| crystal | space group | theory | remark | formation energy [eV/atom] |
|---|---|---|---|---|
| NbIn7 | Im-3m | DFT-PBEsol | doubtful: it includes the strain energy of another functional's geometry | 0.19 |